DFT results

compound, space group, functional, result
wurtzite CuH, -, "Boltzmann transport at a constant relaxation time (r2SCAN's bands fitted to HSE06's, with spin-orbit coupling)", "doping-optimized n-type power factor at 600 K for a 10 fs scattering time 25.7 μW/(cm K²); maximum n-type power factor along the best axis at 600 K (τ = 10 fs) 63.6 μW/(cm K²); power factor S²σ at optimal hole doping at 600 K for a relaxation time of 10 fs 63.0 μW/(cm K²); (S²σ)_max for hole doping along the highest-PF axis (CRTA, τ = 10 fs, T = 600 K) 86.4 μW/(cm K²); inertial (conductivity) effective mass at 10²¹ electrons/cm³ and 600 K 0.35 m_e; Seebeck coefficient at 600 K and an electron concentration of 10²¹ cm⁻³ in the constant relaxation time approximation -54 μV/K"
Pb3Te2Br2, C2/m, "Boltzmann transport at a constant relaxation time (r2SCAN's bands fitted to HSE06's, with spin-orbit coupling)", "doping-optimized n-type power factor at 600 K for a 10 fs scattering time 10.1 μW/(cm K²); maximum n-type power factor along the best axis at 600 K (τ = 10 fs) 27.7 μW/(cm K²); power factor S²σ at optimal hole doping at 600 K for a relaxation time of 10 fs 13.6 μW/(cm K²); (S²σ)_max for hole doping along the highest-PF axis (CRTA, τ = 10 fs, T = 600 K) 31.1 μW/(cm K²); conductivity effective mass at an electron concentration of 10²⁰ cm⁻³ and 600 K 0.27 m_e; n-type Seebeck coefficient S (CRTA, n = 10²⁰ cm⁻³, T = 600 K) -97 μV/K"